Calculated properties

- ZnAuPdMn (space group I-4m2, no. 119): DFT-r2SCAN atomic volume 15.2 Å3/atom
- TiFeNiSn (space group F-43m): DFT-r2SCAN density of states at the Fermi energy 0.55 per eV per atom